Formula & Space group & Theory & Formation energy [eV/atom] \\
\hline
In3TeS2 & C2/m & HSE06+D3(BJ) & -0.58 \\
Nb2Ni4Al3Ge3 & I4/mmm & r²SCAN+rVV10 & -0.33 \\
V4InC2As & No. 187 & r²SCAN & -0.56 \\
stannite Ag2ZnSiSe4 & I-42m & MACE-MPA-0 (machine-learned potential) & -0.37 \\